Computed values

formula	symmetry	functional	electron-phonon coupling λ
La2Zn15Al2	R-3m	linear response in r²SCAN	0.26